Calculated properties

orthorhombic BiSbO3 in No. 33, temperature: 300 by Boltzmann equation in r2SCAN → average lattice thermal conductivity at 300 K from the Boltzmann transport equation with r2SCAN 1.13 W/m-K
tetragonal InKH4 in No. 88 by r2SCAN+rVV10 → formation energy per atom -0.12 eV/atom
monoclinic SnS in No. 11 by vdW-DF-cx → mass density 5.32 g/cc, formation energy ΔE_cp relative to the most competing phases 7 meV per atom [measured: SnS (Pnma): density 5.08 g/cm³ (288 to 298 K)]
hexagonal TlSc2C in No. 194 by DFT (PBEsol) → room-temperature resistivity 24.8 μΩ cm
LiBeBr3 in C2/c by r2SCAN+rVV10 (remark: without LO-TO splitting) → highest Γ-point phonon frequency 536 cm⁻¹
monoclinic TaNa5O5 in No. 15 by r2SCAN meta-GGA → average electron effective mass 0.55 mₑ
orthorhombic Zr2HfSb3 in No. 63 by r2SCAN meta-GGA → formation energy per atom -0.76 eV/atom
monoclinic Rh2MgO4 in No. 10, temperature: 300, grain: 20, mass of: Mg, mass: 40.1 by Boltzmann equation in r2SCAN, with Mg's mass set to 40.1 → Tr(κ_ph)/3 at T = 300 K from the phonon Boltzmann equation at the r2SCAN level, with one atomic species assigned a different mass 15.04 W/m-K, lattice thermal conductivity along the most conductive direction at 300 K (BTE, r2SCAN, atomic mass of one element changed) 22.57 W/m-K, smallest principal component of the lattice thermal conductivity tensor at 300 K from the Boltzmann transport equation with r²SCAN and a modified mass for one element 5.78 W/m-K, ratio of maximum to minimum directional lattice thermal conductivity at 300 K from the Boltzmann transport equation with r2SCAN and an altered atomic mass for one element 3.90, isotopically pure average lattice thermal conductivity at 300 K (r2SCAN, BTE, one element's mass changed) 15.23 W/m-K, mean fractional linewidth ⟨Γ/ω⟩ at T = 300 K from the phonon BTE (r2SCAN, one element assigned a different mass) 1.7 %
hexagonal Pb2RuZr6 in No. 189 by anisotropic Eliashberg theory in PBEsol → anisotropic Eliashberg T_c 6.5 K
cubic ScCuCs2Cl6 in No. 225 by r2SCAN+rVV10 → magnetization M 0.00 μB/atom
trigonal Rh3CsS6 in No. 162 by r2SCAN meta-GGA (remark: the magnetic order is undecided) → maximum on-site magnetic moment 0.27 μB, saturation magnetisation μ_0M_s 0.00 T, absolute DOS spin polarization at E_F 0.0 %, FM stabilisation energy against the most favourable competing order -1 meV per magnetic atom
cubic Zr2LiS4 in No. 227 by DFT (PBEsol) → mean linear thermal expansion coefficient at 300 K (full QHA, PBEsol) 8.4 ppm/°C, magnitude ratio of negative to positive mode contributions to the CTE at 300 K (PBEsol) 19 %
tetragonal ordered Mg0.5Cd0.5SnP2 in No. 82 by r2SCAN with independent particles and r2SCAN's gap, at long wavelengths → independent-particle birefringence Δn in the long-wavelength limit 0.023, static refractive index in the independent-particle approximation 3.10
cubic ZnRa2F6 in No. 225 by HSE06 hybrid DFT → average volume per atom 16.3 Å^3/atom
rhombohedral FeMn2LiO6 in No. 146 by derived from r2SCAN+U and from harmonic phonons (PBEsol) → volumetric heat capacity at 298 K (PBEsol, harmonic approximation) 3.23 MJ/(m³·K)
monoclinic OsAsTe in No. 14 by r2SCAN meta-GGA → formation energy per atom -0.27 eV/atom